Task: estimate the r2SCAN meta-GGA result for Cr₂Cu₅Ni (I4/mmm).
Answer: ρ_calc 8.152 g/cc, avg. NN distance r_NN 2.571 Å, unit-cell parameter a 5.141 Å, c-axis lattice parameter 7.405 Å and mean Cu-site bond distance (CN = 12) 2.586 Å